Simulation summary

BeGe2HgP4 [I-4] | PET-OMAD-S (machine-learned potential) (remark: without LO-TO splitting) | highest zone-center phonon frequency 546 cm⁻¹
H3Li3O3W [R3] | PBEsol (remark: without LO-TO splitting) | highest zone-center phonon frequency 1575 cm⁻¹
AlLu2O6Sc [C2/m], +3% strain applied along the [010] axis | r2SCAN (remark: without LO-TO splitting) | highest zone-center phonon frequency 710 cm⁻¹
AlV2 [I4/mmm] | SOGGA (remark: without LO-TO splitting) | highest zone-center phonon frequency 360 cm⁻¹
Al2In3P2Sb3 [R3m] | PET-OMat-S (machine-learned potential) (remark: without LO-TO splitting) | highest zone-center phonon frequency 414 cm⁻¹
Na3Ag3As2 [R-3m] | MACE-MPA-0 (machine-learned potential) (remark: without LO-TO splitting) | highest zone-center phonon frequency 231 cm⁻¹
As2BiSn [R3m] | r2SCAN+rVV10 (remark: without LO-TO splitting) | highest zone-center phonon frequency 189 cm⁻¹
Ga6O12SSr4 [I-43m] | PBEsol (remark: without LO-TO splitting) | highest zone-center phonon frequency 770 cm⁻¹